First-principles data

Calculations on Cd1 Ni2 Ta1 (space group No. 123) with LDA (VWN) yield a density of states N(E) averaged over approximately EF ± 0.2 eV of 0.508 states/eV per atom and a mean magnitude of the group velocity on the Fermi surface of 4.059 10⁵ m/s.